Computed values

crystal; symmetry; functional; result
MoNi2Ga; No. 123; r²SCAN; "density 9.502 g/cm³; mean distance to the nearest neighbour 2.522 Å; lattice constant a 2.673 Å; lattice constant c 6.923 Å; mean distance from the Ga site to its 12 nearest neighbours 2.544 Å"
BeCd3Te4; No. 38; r²SCAN; "density 5.584 g/cm³; mean distance to the nearest neighbour 2.652 Å; lattice constant a 4.462 Å; lattice constant b 8.966 Å; lattice constant c 12.73 Å; mean distance from the Be site to its 4 nearest neighbours 2.557 Å"